DFT results

When a surface Zr atom (bonded to 6 O, and to O of the adsorbate; 1.2 Å below the adsorbate-free surface's top heavy atom) beside intact adsorbed Hf(MeCp)2Me(OMe) on hydroxylated m-ZrO$_{2}$($\bar{1}$11) slab with 4.5 bridge-bonded OH per nm² of surface (θ = 0.75 nm⁻²) is calculated with HSE06 ΔSCF on r2SCAN+rVV10 geometries (remark: its lab check passed, but had no case like this; less sure for a transition metal in a compound), the core-level Zr 3d5/2 binding-energy shift (relative to the substrate's own line) is 0.37 eV.

We ran PBEsol ΔSCF on r2SCAN+rVV10 geometries on a Zr atom (in C8H26N4Zr; bonded to 4 N, and to 2 O of the surface) of reacted Zr(NMe2)4 (turned into C8H26N4Zr (with H2 from the slab, on O)) on hydroxylated m-HfO$_{2}$(001) slab with 7.6 bridge-bonded OH per nm² of surface (θ = 0.95 nm⁻²) (remark: not checked against measurements; other products may be lower; less sure for a transition metal in a compound) and found that its core-level Zr 3d5/2 binding-energy shift (relative to Zr bonded to 4 N in gaseous Zr(NMe2)4) is 1.11 eV.